| crystal | case | functional | remark | enthalpy at 298 K relative to the separated reactants [kJ/mol] |
|---|---|---|---|---|
| reactant complex of the gas-phase reaction Ru(C2H5)Cp(CO)2 + Si(O)(OSiH3)2 → Ru(OSi(OSiH3)2(CH2CH3))Cp(CO)2 | singlet; second reactant: a molecular model of a silanone, which is an Si=O; surface modeled: silica | ωB97M-V//ωB97X-D3(BJ) | not checked against measurements | -49.9 |
| reaction intermediate of W(CH3)3Br2 + Al(CH3)3 → W(CH3)4Br + Al(CH3)2Br (ligand exchange, gas phase) | 2S+1 = 2, both reacting bonds (old and new) present | PBE0-D3(BJ)//ωB97X-D3(BJ) (ωB97X-V for some structures) | not checked against measurements; strong spin-orbit coupling is left out | -29.3 |
| the reactant complex of the gas-phase reaction Mo(CO)5 + Si(OH)3(Si(OH)3) → Mo(Si(OH)3)2(CO)5 | singlet; second reactant: a molecular model of an oxygen vacancy, which is an Si-Si bond; surface modeled: silica | ωB97M-V//ωB97X-D3(BJ) | not checked against measurements | -95.1 |
| intermediate species in the gas-phase formation of Ti(GeH2Br)Br3 from TiBr4 and GeH2 via insertion | singlet spin state, has both the bonds the reaction breaks and those it forms, lies off the path | PBE0-D3(BJ)//ωB97X-D3(BJ) | not checked against measurements | -117.8 |
| the reactant complex of the gas-phase ligand exchange ScCp2Cl + Al(CH3)3 → Sc(CH3)CpCl + Al(CH3)2Cp | singlet | ωB97M-V//ωB97X-D3(BJ) | not checked against measurements | -112.9 |
| product complex of the gas-phase protolysis Rh(MeCp)(chd) + CH3OH → Rh(CH3O)(chd) + MeCpH | singlet; MeCpH: 1-methylcyclopentadiene, chd: 1,3-cyclohexadiene | PW6B95-D3(BJ)//ωB97X-D3(BJ) | not checked against measurements | 98.2 |
| the reactant complex of the gas-phase ligand exchange Ni(acac)2 + Si2H6 → NiH(acac) + CH3C(O)CHC(CH3)OSiH2SiH3 | triplet; acac: acetylacetonate | ωB97M-V//ωB97X-D3(BJ) | not checked against measurements; a ground state's spin is unsure | -25.2 |
| reaction intermediate of CuI + TiCl4 → CuCl + TiCl3I (ligand exchange, gas phase) | 2S+1 = 1, both reactant-side and product-side bonds present | r²SCAN-D4//ωB97X-D3(BJ) | not checked against measurements | -66.4 |